Task: estimate the mBJ result for huanzalaite (magnesium wolframate) (+1.5% [100] uniaxial strain, lateral dimensions fixed).
Answer: hole mass (harmonic mean over directions) 2.954 m_e

Task: estimate the DFT-PBEsol result for LiIn5S4Se4 (P-42m) (+2% uniaxial strain along [110], other dimensions held) (remark: doubtful).
Answer: hole mass (harmonic mean over directions) 0.405 m_e

Q: What does DFT-PBEsol give for LaLiCdAs2 (No. 156) (-1.5% (0001) biaxial strain)?
A: The hole mass (harmonic mean over directions) is 0.234 m_e, the energy relative to the unstrained cell is 4.058 meV/atom and the mean in-plane stress, positive in tension is -1.860 GPa.

Q: What does r2SCAN+D3(BJ) give for C10H6F6N2O2 (No. 2) (pressure: 6 GPa)?
A: The hole mass (harmonic mean over directions) is 2.314 m_e.

Task: estimate the DFT (r2SCAN) result for BeCd5Te6 (No. 156) (-1.2% (11-20) biaxial strain).
Answer: hole mass (harmonic mean over directions) 0.301 m_e, energy relative to the unstrained cell 2.127 meV/atom and mean in-plane stress, positive in tension -0.773 GPa

Q: What does DFT (r2SCAN) give for KCu2PSe4 (No. 23)?
A: The hole mass (harmonic mean over directions) is 0.570 m_e.

Task: estimate the HSEsol result for C8H9NSe (P-1) (+0.75% biaxial strain in the (001) plane) (remark: doubtful).
Answer: hole mass (harmonic mean over directions) 1.450 m_e

Task: estimate the DFT-PBEsol result for PbTiAs2O8 (No. 12).
Answer: hole mass (harmonic mean over directions) 0.975 m_e